{"compound": "C-for-Si substitution in the near-interface region of the SiO2/4H-SiC(1-100) stack", "system": "interface 2, site 1.3 Å inside 4H-SiC, with 3 C and 1 O nearest neighbours bonded", "method": "DFT-HSE06", "remark": "one site in one model; its rebonding leaves an atom further out short of a bond", "net spin moment (charge state +2) [μB]": 0.00, "length of the C atom's shortest bond, to O (charge state +2) [Å]": 1.333, "intrinsic atomic orbital (IAO) charge of the C atom (charge state +2) [e]": 0.41}
{"compound": "paratellurite (tellurium dioxide)", "system": "palladium atom occupying a tellurium lattice site", "method": "r2SCAN with HSE06 band edges", "remark": "such peaks were too low in GaN", "emission peak if radiative (electron capture at charge -1) [eV]": 1.60}
{"compound": "hexagonal lanthanum oxide", "space_group": "#164", "system": "lanthanum vacancy defect paired with a hafnium atom occupying a lanthanum lattice site, charge -3, spin 1/2, about C1 symmetry, nucleus: La with 7 O at 2.38 to 2.82 Å, with the most spin", "method": "r2SCAN on HSE06 geometries", "remark": "not fully relaxed; probably depends on the cell's size", "net spin on the atom (in its Voronoi cell) [electrons]": 0.104}
{"compound": "clean a-Al2O3 slab", "system": "F atom (bonded to W; one of 4 alike) of intact adsorbed WF6, 0.90 nm⁻² coverage", "method": "r2SCAN on r2SCAN+rVV10 geometries", "remark": "one small patch, and a learned potential made the glass; partly dissociated, with a bond stretched by over 18%; at best metastable, as a reacted form is lower; less sure, as electrons probably drifted into a level that the hole pulls down", "Bader charge of F (with the core hole, counting its charge) [e]": 0.06, "adsorbate's gain of Bader electrons with the core hole (which overstates the charge transfer)": 0.18}
{"compound": "dissociation of adsorbed MoBr4 into adsorbed MoBr3 and Br on CO-precovered Mo(110) (10.7 CO per nm²)", "system": "simulation cell of 1.12 nm² in the surface plane", "method": "harmonic transition-state theory on r2SCAN+rVV10//rev-vdW-DF2", "remark": "the same calculation in rev-vdW-DF2 missed its lab check on clean surfaces' barriers; it may split as it lands; a ligand has nearly left the adsorbed molecule; may be too fast, as any rise to the separated fragments isn't counted", "log10 of the forward rate constant in s⁻¹ (200 °C)": 8.0, "log10 of the forward rate constant in s⁻¹ (300 °C)": 8.7, "log10 of the forward rate constant in s⁻¹ (400 °C)": 9.3}
{"compound": "acid hydrolysis of the Si-O bond in Si(OH)3-OH by aqueous H3O⁺", "system": "explicit solvation by 4 further H2O, 1 mol dm⁻³ etchant, associative mechanism as an alternative to the lowest route found", "method": "ωB97M-V/C-PCM//B3LYP-D4", "remark": "this method missed its lab check; probably too high, as the hydronium must stay beside the bond", "Gibbs energy barrier at 25 °C (largest rise from the reactants or any minimum reached first) [kJ/mol]": 77.7}
{"compound": "amorphous indium gallium zinc oxide with an atomic ratio of In:Ga:Zn = 5:1:6", "system": "O atom (bonded to 1 In, 1 Ga and 1 Zn; to 1 In, 1 Ga and 2 Zn without the defect; 2.72 Å from the defect) at an O vacancy holding two H (charge 0; as two H on metals; the missing O was bonded to 4 Zn; nearest metals Zn at 1.9 Å, Zn at 1.9 Å, Zn at 1.9 Å, Zn at 2.2 Å and Ga at 3.5 Å)", "method": "LAK on r2SCAN geometries", "remark": "such values missed their lab check; a learned potential made the glass", "quadrupole coupling C_Q of ¹⁷O [MHz]": 4.48}
{"compound": "HfF4(-111)", "system": "reaction Hf(acac)2* + F* + Sn(acac)2(g) → Hf(acac)3* + SnF(acac)(g) at a top Hf atom (originally bonded to 6 F), lateral cell area of 1.78 nm²", "method": "r2SCAN+rVV10", "remark": "not checked against measurements; a state may be metastable", "reaction energy of the ligand's uptake [eV]": 0.23}
{"compound": "α-cristobalite SiO2(101) with a single-silanol density of 4.9 nm⁻²", "system": "band of the antisymmetric C-H stretch of CH2 bonded to two C (2 modes per cell) at the reacting site after the step O-H* + Ir(MeCp)(chd) → O-Ir(chd)* + MeCpH (chd = 1,3-cyclohexadiene), lateral cell size 1.6 nm²", "method": "DFT-PBEsol", "remark": "not checked against measurements; the product may have lower forms", "infrared intensity (per cell, field normal to the surface) [km/mol]": 4.9}
{"compound": "amorphous indium gallium zinc oxide with an atomic ratio of In:Ga:Zn = 2:1:3", "system": "O atom (bonded to 1 In, 1 Ga and 2 Zn; 2.80 Å from the defect) at an O vacancy holding one H (charge +1; as H on metal; the missing O was bonded to 2 In and 2 Zn; nearest metals Zn at 2.0 Å, In at 2.3 Å, In at 2.3 Å, Zn at 3.0 Å and Zn at 3.1 Å)", "method": "HSE06 on r2SCAN geometries", "remark": "such values missed their lab check; a learned potential made the glass", "quadrupole coupling C_Q of ¹⁷O [MHz]": 2.75}
{"compound": "ZnEt2 adsorbed on amorphous Ta2O5 with 4.7 OH per nm²", "system": "adsorbed without dissociation, 0.79/nm²", "method": "r2SCAN+rVV10", "remark": "one small patch, and a learned potential made the glass; the surface is metastable, as it has a lower form", "deformation energy of the surface [eV]": 0.21, "deformation energy of the adsorbate [eV]": 0.21, "interaction energy of the deformed adsorbate and surface [eV]": -1.41, "nonlocal dispersion term of the adsorption energy [eV]": -0.50}
{"compound": "oxidative addition Ir(CH2CHCH2)(CO)3(g) + H2(g) → IrH2(CH2CHCH2)(CO)3(g)", "method": "ωB97X-D3(BJ)", "H-H distance (broken bond, in the product) [Å]": 2.11, "H-H Mayer bond order (broken bond, in the product)": 0.04, "Ir-H distance (new bond in the product) [Å]": 1.61, "Ir-H Mayer bond order (new bond in the product)": 0.80, "Hirshfeld charge on the Ir in the product [e]": 0.06}
{"compound": "purple plague", "space_group": "#225", "system": "isolated [110] wire in vacuum, 1.16 nm in diameter,, 25 atoms per unit cell, composition Al16Au9", "method": "RPBE on rescaled r2SCAN geometries", "remark": "this method missed its lab check on elements' work functions", "work function [eV]": 4.15}
{"compound": "reaction Mo(N(CH3)2)3(NH)* → Mo(N(CH3)2)2(NH)* + N(CH3)2* on Mo/N-terminated β-Mo2N(001)", "method": "harmonic transition-state theory on rev-vdW-DF2", "remark": "this method missed its lab check on barriers", "log10 of the forward rate constant in s⁻¹ (200 °C)": 4.8, "log10 of the forward rate constant in s⁻¹ (300 °C)": 6.4, "log10 of the forward rate constant in s⁻¹ (400 °C)": 7.6, "log10 of the backward rate constant in s⁻¹ (300 °C, per site at unit coverages)": 7.7}
{"compound": "the gas-phase ligand exchange AlHCl2 + SiH4 → AlH2Cl + SiH3Cl", "method": "ωB97X-D3(BJ)", "activation entropy at 298 K and 1 bar (from separated reactants, singlet path) [J/(mol K)]": -137.9, "zero-point contribution to the activation enthalpy (from separated reactants, singlet path) [kJ/mol]": 7.5}
{"compound": "a-In-Ga-O (cation ratio In:Ga = 1:5)", "system": "Ga atom (bonded to 4 O; 3.90 Å from the defect) at an O vacancy (charge 0; the missing O was bonded to 2 In and 2 Ga; nearest metals Ga at 1.0 Å, Ga at 2.2 Å, In at 2.2 Å, In at 2.8 Å and Ga at 3.2 Å)", "method": "DFT-r2SCAN", "remark": "not checked against measurements; a learned potential made the glass; with the core hole its sign may differ", "initial-state Ga 1s binding-energy shift (relative to its element's mean in the defect-free film) [eV]": -0.23, "initial-state Ga 1s binding-energy shift (relative to the same atom without the defect) [eV]": -0.12}
{"compound": "monoclinic hafnium oxide", "system": "fluorine interstitial paired with a niobium atom occupying a hafnium lattice site, charge -1, spin 1/2, about C1 symmetry, nucleus: Nb with 7 O at 2.02 to 2.35 Å and 1 F at 2.50 Å, part of the defect and with the most spin", "method": "PBEsol on HSE06 geometries", "remark": "transition-metal guests' couplings missed their lab check; the orbital term is left out, and may be large", "axial ⁹³Nb hyperfine coupling b (A∥ = a + 2b) [MHz]": -87.5}
{"compound": "amorphous In-Ga oxide (In:Ga = 1:2)", "system": "O atom (bonded to 2 In and 1 Ga; 3.53 Å from the defect) at interstitial H (charge -1; as H on metal; nearest metals Ga at 1.6 Å, Ga at 1.8 Å, Ga at 2.9 Å, Ga at 3.1 Å and In at 3.2 Å)", "method": "DFT-r2SCAN", "remark": "such values missed their lab check; a learned potential made the glass; usually not the lowest form at this charge; includes a lasting rearrangement of the glass", "quadrupole coupling C_Q of ¹⁷O [MHz]": 4.80, "field-gradient asymmetry η": 0.52}
{"compound": "β-Si3N4(0001) with 6.0 NH2/nm² and 6.0 NH/nm²", "system": "band of the N-H stretch of weakly hydrogen-bonded NH bonded to two Si (one mode per cell) at the reacting site before the step N-H* + Ru(EtCp)(dmpd) → N-Ru(EtCp)* + Hdmpd (dmpd = 2,4-dimethylpentadienyl), lateral cell size 1.5 nm²", "method": "rev-vdW-DF2", "remark": "such values missed their lab check in r2SCAN+rVV10", "harmonic wavenumber [cm-1]": 3261}
{"compound": "short-circuited RuO2(100)/Pca2_1-Hf0.5Zr0.5O2(001)/RuO2(100) heterostructure with each electrode terminated by its O plane", "system": "8 cation planes thick, ordered alloy, rutile RuO2 strained to fit the film, abrupt single-domain model, polarization counted from cubic fluorite, with 1/2 O removed and 1/2 F added for each outermost cation at its top interface", "method": "LDA on r2SCAN+rVV10 geometries", "remark": "not checked against measurements; an electrode reconstructed; an energy is sensitive to spin", "energy difference between the polarities (polarized up minus down) [J/m²]": 0.31}
{"compound": "Si2N2O", "space_group": "Cmc21", "system": "Mn on Si's site, net spin 4 μB at charge -1 and 5 μB at charge -2", "method": "HSE06 + one-dimensional multiphonon theory", "remark": "such values missed their lab check badly, and real capture can be far faster", "direct multiphonon capture cross-section at 300 K (electron capture at charge -1) [cm²]": 8.2e-24, "direct multiphonon capture cross-section at 450 K (electron capture at charge -1) [cm²]": 1.1e-22, "direct multiphonon capture coefficient at 300 K (electron capture at charge -1) [cm³/s]": 1.4e-16, "activation energy of the capture cross-section near 300 K (electron capture at charge -1) [eV]": 0.15}
{"compound": "beta-Ga2O3", "space_group": "C2/m", "system": "C on O's site next to Ge on Ga's site, charge 0, spin 1/2, on the Ga site with 4 O at a mean 1.84 Å and the O site with 3 Ga at a mean 1.87 Å, about C1 symmetry, nucleus: O with 1 Ge at 1.81 Å and 3 Ga at 2.03 to 2.22 Å, 2.96 Å from the atom with the most spin", "method": "DFT-HSE06", "net p spin on the atom (in its PAW sphere) [electrons]": 0.007}
{"compound": "reaction WO2Cl2(g) + 3/8 (CH3)2NNH2(g) → W(s) + 3/4 CO2(g) + 3/8 N2(g) + 2 HCl(g) + 1/2 H2O(g)", "method": "optB88-vdW//rev-vdW-DF2", "remark": "this method missed its lab check, putting depositions too far uphill", "electronic reaction energy [eV]": 1.87, "reaction free energy with each gas at 1 bar (200 °C) [eV]": 0.27, "reaction free energy with each gas at 1 bar (300 °C) [eV]": -0.02, "reaction free energy with each gas at 1 bar (400 °C) [eV]": -0.31}
{"compound": "a shorted capacitor of wurtzite Al0.67Sc0.33N (0001) between Mo(110) electrodes", "system": "8 cation planes thick, ordered alloy with zigzag chains of the rarer cation, bcc Mo strained to fit the film, single domain, with Ti in place of the metal of the electrode's first plane at its top interface", "method": "spin-polarized r2SCAN+rVV10 on geometries relaxed without spin", "remark": "not checked against measurements; an interface reacted; an energy is sensitive to the k-mesh", "energy difference between the polarities (polarized up minus down) [J/m²]": 0.99}